{"formula": "CH₂N adsorbed on the Al/Co termination of CoAl(110)", "xc": "rev-vdW-DF2", "nearest surface Co distance from adsorbate C [Å]": 2.09, "nearest surface Al distance from adsorbate N [Å]": 1.87, "nearest surface Co distance from adsorbate N [Å]": 1.90, "C–H bond length in the adsorbate [Å]": 1.10, "C–N bond length in the adsorbate [Å]": 1.36}
{"formula": "low-density a-InGaZnO₄ model with ρ = 5.53 g·cm⁻³", "case": "O atom (bonded to 2 In, 1 Ga and 1 Zn; 2.93 Å from the defect) at an O vacancy holding two H (charge 0; as two H on metals; the missing O was bonded to 2 In and 2 Zn; nearest metals In at 2.0 Å, Zn at 2.2 Å, In at 2.3 Å, Zn at 2.5 Å and Zn at 3.5 Å)", "xc": "LAK on r2SCAN geometries", "remark": "such values missed their lab check; a learned potential made the glass", "electric quadrupole coupling constant C_Q of the O-17 nucleus [MHz]": -3.92}
{"formula": "gas-phase reaction Co(hfac)2 → Co(hfac) + hfac", "case": "hfac: hexafluoroacetylacetonato", "xc": "PBE0-D3(BJ)", "Co-L bond length in the reactant (L = leaving ligand, bound through O) [Å]": 1.933, "total Mayer-Wiberg bond order to the leaving ligand": 0.60, "Bader charge of the leaving ligand in the reactant [e]": -0.72, "electronic bond dissociation energy without fragment relaxation [kJ mol⁻¹]": 508}
{"formula": "Ti-doped InGaZnO₄ (R3m, 11.1% of Ga sites substituted, 1.4×10²¹ cm⁻³)", "case": "layered Ga/Zn ordering, periodically repeated neutral impurities, r2SCAN lattice of the pure host crystal, spin-orbit coupling not included", "xc": "LAK on r2SCAN geometries", "remark": "not checked against measurements", "theoretical undoped host band gap [eV]": 1.981}
{"formula": "reaction AlFI₂(g) + e⁻ → AlI₂(g) + F⁻(g)", "xc": "CCSD(T)//ωB97X-D3(BJ)", "remark": "not checked against measurements", "thermochemical onset at 0 K [eV]": 3.17}
{"formula": "the gas-phase silylation Ru(C2H5)Cp(CO)2 + Si2H6 → Ru(SiH3)Cp(CO)2 + SiH3CH2CH3", "xc": "ωB97M-V//ωB97X-D3(BJ)", "remark": "not checked against measurements", "heat of reaction ΔH at 298 K [kJ mol⁻¹]": -124.4, "ΔG of reaction at 100 °C and 1 bar [kJ mol⁻¹]": -127.8, "ΔG of reaction at 200 °C and 1 bar [kJ mol⁻¹]": -128.6, "ΔG of reaction at 300 °C and 1 bar [kJ mol⁻¹]": -129.4, "ΔG of reaction at 400 °C and 1 bar [kJ mol⁻¹]": -130.2}
{"formula": "rutile cell of 12 TiO₂ formula units with 1 Ti replaced with Ca and 1 O atom removed", "case": "lowest-energy arrangement identified, unstressed, P1, a ≤ b in the ideal rutile setting, single-domain constant-strain response at 0 K", "xc": "PBEsol", "remark": "the same calculation in r2SCAN+rVV10 missed its lab check; the rutile cell is partly reconstructed; the rutile cell can't hold a distortion that may lower it; a very soft mode makes the permittivity uncertain along one axis; functionals disagree on whether it's polar; the cell is polar, so this may be a frozen ferroelectric's response; undoped rutile TiO2 comes out much too soft", "avg. static dielectric constant κ": 160, "ε_s along a": 135, "static dielectric constant along b": 111, "static dielectric tensor component ε_cc": 233}
{"formula": "an O vacancy in amorphous In-Ga-Zn oxide (In:Ga:Zn = 1:1:2)", "case": "162-atom sample no. 3", "xc": "HSE06", "remark": "a learned potential made the glass; not checked against measurements; the RPA puts such levels lower in energy", "+2/0 transition level depth below the conduction band edge, from the global-minimum site of each charge state [eV]": -0.24}
{"formula": "amorphous MoO₃ surface bearing 4.1 OH groups per square nanometer, a model of the native oxide on Mo metal", "case": "reaction C3H9OSi* + H2O → C3H10OSi + OH* at a full inhibitor layer of (dimethylamino)trimethylsilane (bound by SiMe3(NMe2) + H* → SiC3H9* + C2H7N; 2.7 per nm²), 1.46 nm² slab cell, gas phase at 10 Pa", "xc": "transition-state theory on optB88-vdW//r2SCAN+rVV10", "remark": "r2SCAN+rVV10 missed its lab check on layers' densities and losses; a higher saddle may lie on the way; one patch of a glass that a learned potential made; the loss may only thin the layer", "log10(r_net / s⁻¹) per site at 150 °C, competing reactions neglected": -2.2, "log10(r_net / s⁻¹) per site at 250 °C, competing reactions neglected": -0.7, "log10(r_net / s⁻¹) per site at 350 °C, competing reactions neglected": -0.3, "log10(r_net / s⁻¹) per site at 450 °C, competing reactions neglected": -0.1}
{"formula": "orthorhombic NiSi", "sg": "Pnma, #62", "case": "ruthenium–vacancy pair moving on the nickel sublattice, path: the lowest for long-range travel along one line", "xc": "r2SCAN", "remark": "a rival form or path lies close; not checked against measurements", "migration volume ΔV_m = ∂E_m/∂P [Å³]": 2.3, "biaxial strain sensitivity of the activation energy for migration, (001) plane, tension positive [meV/%]": -12, "dE_m/dε (uniaxial stress ∥ [100], tensile ε > 0) [meV/%]": 21}
{"formula": "alpha-cristobalite SiO₂ (101) surface, single silanol coverage 4.9 /nm²", "case": "reaction O-Ru(EtCp)* + H2O → O-Ru(OH)* + EtCpH (co-reactant's ligand exchange; following O-H* + Ru(EtCp)(dmpd) → O-Ru(EtCp)* + Hdmpd; the grafted Ru is bonded to one O and one OH of the surface; dmpd = 2,4-dimethylpentadienyl), surface cell area 1.63 nm²", "xc": "ωB97M-V//r2SCAN+rVV10 with a CCSD(T) cluster correction", "remark": "not checked against measurements", "adsorption energy before reaction (negative if bound) [eV]": -0.84, "reaction energy ΔE, separated reactants → adsorbed products (before desorption) [eV]": 0.18}
{"formula": "gaseous Pt(acac)⁻", "case": "triplet, anion of: (acetylacetonato)platinum", "xc": "B2GP-PLYP-D3(BJ)//ωB97X-D3(BJ)", "remark": "the singlet is spin-contaminated, so the true gap may differ much", "E(singlet) − E(triplet) [eV]": 0.16}
{"formula": "HfO₂", "sg": "Pca2₁, #29", "case": "vacancy–nitrogen defect pair (Va_{O}–N_{O}), at the energy minimum of the migration path", "xc": "r2SCAN", "remark": "a rival form or path lies close; not checked against measurements", "V_rel (q = -1, E_F = VBM) [Å³]": 0.5, "ΔV_rel (q = -1, E_F = E_C) [Å³]": -1.3}
{"formula": "HfSi (011) surface", "sg": "Pnma, #62", "case": "outer planes as cut: Hf2/Si2/Si2/Hf2 at depths of 0.0/0.8/1.5/2.3 Å, axes: 6.9 × 3.8 × 5.2 Å", "xc": "optB88-vdW//rev-vdW-DF2", "remark": "not checked against measurements", "work function Φ [eV]": 3.61}
{"formula": "B in place of one Rh atom 0.5 Å below the Si-terminated MnP-type RhSi(011) surface", "case": "axes b < a < c, B relaxes off the site", "xc": "r2SCAN+rVV10 on rescaled rev-vdW-DF2 geometries", "remark": "the same calculation in rev-vdW-DF2 missed its lab check on pure metals", "reaction energy of B-for-Rh substitution by BH₃ gas, with 3/2 H₂(g) and solid Rh as by-products [eV]": 2.08, "segregation energy ΔE_seg referenced to a like site 3.3 Å beneath the surface (negative values favour this site) [eV]": -0.60}
{"formula": "β-Si₃N₄(0001) with a mixed termination of 6.0 NH₂ nm⁻² and 6.0 NH nm⁻²", "case": "etch step (*N)2(*NH)Si(CH3) + H2O(g) → (*N)2Si(CH3)(OH)···*NH2 (H2O adding across the Si-N back bond (to *NH)), 1.50 nm² supercell", "xc": "HSE06-D3(BJ)//r2SCAN+rVV10", "remark": "not checked against measurements", "reactant adsorption energy (negative if bound) [eV]": -0.49, "E(product) − E(separated reactants) [eV]": 1.19}